Calculations on gaseous CoH(cod)⁻ (doublet, anion of: (1,5-cyclooctadiene)hydridocobalt) with ωB97X-D3(BJ) yield a Co-H distance (center to ligand) of 1.680 Å, a shortest Co-C distance (center to ligand) of 2.013 Å, a longest Co-C distance (center to ligand) of 2.044 Å and a H-Co-cod angle of 148 degrees.